## Ni3In6Pb (Pmmn, orthorhombic)
r2SCAN results
bulk elastic modulus: 75 GPa

## La4SI5 (C2/m, monoclinic)
r2SCAN+rVV10 results
atomic volume: 36 A^3/atom

## CuAlTe2 (I-42d)
r2SCAN+rVV10, for its lowest face results
surface energy: 0.52 J m-2
E_vac − E_VBM for this surface: 5.19 eV

## VSe (P63/mmc)
r2SCAN results
magnetization M: 0.0 μB/atom

## 4H-SiC, vanadium-for-silicon substitution
r2SCAN, against HSE06's band edges results
donor ionization energy: 1.66 eV
acceptor CTL w.r.t. VBM: 2.23 eV
deepest defect level measured from the nearest band edge: 1.48 eV

## W3MnB4 (Pmm2, orthorhombic)
r2SCAN results
crystal elongation from the Wulff construction: 1.03
degree of flatness of the equilibrium particle shape: 1.01
Wulff-shape surface energy Σγ_hkl A_hkl/ΣA_hkl: 2.639 J m-2
5 nm particle formation energy: -0.187 eV per atom
equilibrium crystal shape (ECS) sphericity Ψ: 0.91

## InAsTe3 (R3m)
r2SCAN results
density ρ: 6.14 g cm⁻³
ΔE vs. competing phases: 58 meV/atom
energy of cohesion: 2.58 eV per atom

## Li2SrCoO4 (I-42m, tetragonal)
r2SCAN results
magnetization M: 0.6 μB/atom

## Ruddlesden-Popper Ba2SnO4 (I4/mmm)
r2SCAN results
formation energy per atom: -2.6 eV per atom

## Ge2Sb2Se5 (P-3m1, trigonal)
r2SCAN+rVV10 results
formation energy per atom: -0.2 eV per atom

## TbNiZn (P-62m)
r2SCAN results
bulk elastic modulus: 95 GPa

## (211)-oriented BaCu3S3 surface (Pm-3n, cubic)
the study of adsorption in HSE06+D4 (starting from r2SCAN's structures) results
HSE06-D4 Ead of H: -0.48 eV

## Ca2Ni2H5 (P4/mmm, tetragonal), He_i defect
r2SCAN results
binding energy for single-He insertion: -2.03 eV
V(host + one He atom) − V(host): 9.2 Å³
He-induced change in net cell magnetic moment (one atom added): 0.00 μ_B

## LaPdAs (P63/mmc, hexagonal)
r2SCAN results
magnetization M: 0.0 μB/atom

## MgRu2O6 (P42/mnm), interstitial S
r2SCAN results
remark: with the framework broken
binding energy for single-S insertion: -0.12 eV

## HfPtZn (Cmcm, orthorhombic), V_Zn^{0} defect
r2SCAN results
total magnetic moment change ΔM upon vacancy formation: 0.00 μ_B

## (116)-oriented ordered chalcopyrite ZnSnP2 surface
r2SCAN+rVV10 results
surface energy: 1.1 J m-2

## (112)-oriented Fe6SnSi surface (P4/mmm, tetragonal)
RPBE results
remark: relaxed again to a c axis 8% shorter than its try's
oxygen adsorption energy calculated with the RPBE functional: -0.603 eV

## BaPt2Al (P63/mmc, hexagonal)
r2SCAN results
density ρ: 9.74 g cm⁻³
ΔE vs. competing phases: 50 meV/atom
energy of cohesion: 5.20 eV per atom
DOS(EF): 0.40 per eV per atom

## DySe (Fm-3m)
r2SCAN results
atomic volume: 24 A^3/atom

## HfNiGa (P-62m), (11-20) surface, no spin
r2SCAN results
surface energy: 2.2 J m-2

## Ni2SiO4 spinel
r2SCAN+U (on a learned potential's structures, which DFT didn't relax again where its forces were small, with any size correction from that potential's own relaxations) results
remark: here with no correction for the supercell's size
diffusion barrier of interstitial copper along the most favourable path: 0.169 eV

## LiMgAlSe3 (Cc, monoclinic), H_i defect
r2SCAN, against HSE06's band edges results
donor ionization energy: 1.69 eV
acceptor CTL w.r.t. VBM: 2.17 eV
deepest defect level measured from the nearest band edge: 1.69 eV
formation energy of H_i⁺ at the VBM: -0.24 eV

## YRhIn5 (P4/mmm, tetragonal)
r2SCAN results
density ρ: 7.97 g cm⁻³
ΔE vs. competing phases: -23 meV/atom
energy of cohesion: 3.62 eV per atom
DOS(EF): 0.30 per eV per atom

## ScIn7Si8O28 (C2, monoclinic)
r2SCANh results
atomic volume: 12 A^3/atom

## KZnAs (P4/nmm, tetragonal)
r2SCAN+rVV10, harmonic results
lowest Γ-point optical phonon frequency (r2SCAN, negative if imaginary): 67 cm-1
r2SCAN wavenumber of the highest optical mode at Γ excluding the non-analytical term: 220 cm-1
minimum r2SCAN phonon frequency at cell-doubling zone-boundary points (negative if imaginary): 27 cm-1
largest-magnitude imaginary frequency in the r2SCAN phonon spectrum (shown as negative, 0 if none): 0 cm-1
max. phonon freq. (r2SCAN): 227 cm-1
first moment of the normalized r2SCAN phonon density of states: 131 cm-1

## In3AsTe3 (Cm, monoclinic)
r2SCAN results
r2SCAN-calculated ε_inf: 10.98

## Na3InS3 (C2/c, monoclinic)
r2SCAN results
magnetization M: 0.0 μB/atom

## CaNb2O6 (Pbcn), (010) surface
r2SCAN results
surface energy: 0.9 J m-2

## Ti3CSe (Cmcm, orthorhombic)
r2SCAN results
atomic volume: 14 A^3/atom

## Pt2InTe3 (P-3m1, trigonal)
r2SCAN+rVV10 results
magnetization M: 0.0 μB/atom

## (20-1)-oriented HfZr5N5 surface (C2/m, monoclinic)
PBEsol results
surface energy: 1.7 J m-2